beta-silicon nitride, Au(Si) center, charge 0, spin 1/2, about C1 symmetry, nucleus: N with 2 Si at 1.73 to 1.74 Å and 1 Au at 2.05 Å, 3.05 Å from the atom with the most spin / PBEsol on HSE06 geometries (remark: the ground state is unsure; the sign means little, as η is near 1) / ¹⁴N quadrupole coupling constant e²qQ/h: 4.18 MHz
wurtzite gallium(III) nitride, Mn(Ga) center, charge +2, spin 1, about C3v symmetry, nucleus: N with 1 Mn at 1.81 Å and 3 Ga at 2.04 Å, 1.81 Å from the atom with the most spin, mean of 4 alike / r2SCAN on HSE06 geometries / ¹⁴N quadrupole coupling constant e²qQ/h: 0.98 MHz / local spin population from Voronoi analysis: -0.021 electrons
2H-aluminum nitride, Cl(N) center, charge +1, spin 1/2, about Cs symmetry, nucleus: N with 4 Al at 1.85 to 1.90 Å, 3.21 Å from the atom with the most spin / r2SCAN on HSE06 geometries / ¹⁴N quadrupole coupling constant e²qQ/h: -0.23 MHz / local spin population from Voronoi analysis: 0.063 electrons